Calculated properties

Crystal; Space group; System; Functional; Remark; Result
As3 P2 Sb1 Y6; C2/m; -; HSE; -; atomic volume 24.8 A^3/atom
ordered In0.75Ga0.25As(11-20); P3m1; 6.3 Å thick film; rev-vdW-DF2; doubtful: it includes the strain energy of another functional's geometry; surface energy 0.54 J m-2
Al2 Se1 Si1; I-42d; -; r²SCAN; -; effective mass of electrons 0.36 m0
Ba2 Pt1 Si1; Amm2; Ge-on-Si substitution (Ge_{Si}), substituted fraction x = 1/8; mBEEF; -; D(E) averaged from about 0.4 eV below to about 0.4 eV above E_F 0.551 states/eV per atom
C4 Mo1 Ta1 Zr2; P1; neutral H at an interstitial site (H_{i}), 32 atoms per supercell, pure elements as reference; PET-OMat-S (machine-learned potential); -; formation energy E_f 1.13 eV
titanium diselenide; P63/mmc; atomically thin sheet, layer count 1; rev-vdW-DF2; -; D(E) averaged from about 0.2 eV below to about 0.2 eV above E_F 0.334 states/eV per atom
ordered Cd0.8Zn0.2Te; Cm; neutral missing Cd atom (v_{Cd}) (site 4 of 4), 30 atoms per supercell, pure elements as reference; GGA-PBEsol; doubtful; formation energy E_f 2.33 eV
Mo4 O3 Zr9; P63/mmc; -; WC; doubtful: it includes the strain energy of another functional's geometry; enthalpy of formation -1.17 eV per atom
O3 Ru1 Y1(001); Pnma; 7.7 Å thick film; r²SCAN; doubtful; maximum local spin moment 1.800 μ_B
ordered CaGa2Sn0.75Ge0.25; I4/mmm; -; OFR2; doubtful: it includes the strain energy of another functional's geometry; enthalpy of formation -0.29 eV per atom
Ir2 V1 Zn1(110); P4/mmm; 9.9 Å thick film; GGA-PBEsol; -; work function 5.07 eV
beta-sodium gallate(010); -; 10.8 Å thick film; HSE03; -; conduction band minimum below the vacuum level 2.86 eV
Mn6 Nb7(10-11); R-3m; 12.6 Å thick film; r²SCAN; -; "average nearest-neighbour interatomic distance 2.596 Å; slab thickness between the outermost nuclei 12.62 Å; shortest interatomic distance 2.470 Å"
ordered Mg0.5Hg0.5Se0.25Te0.75; Pm; -; r²SCAN; -; enthalpy of formation -0.65 eV per atom
ordered Mg0.25Cd0.25Zn0.5Te; I-4; -; DSH; -; "calculated maximum bandgap in the neighbourhood of the Fermi energy 2.718 eV; calculated electronic gap between occupied and empty levels 2.718 eV"
Hf4 Se10 Ta1; P-1; -; vdW-DF-cx; -; D(E) averaged from about 0.4 eV below to about 0.4 eV above E_F 0.282 states/eV per atom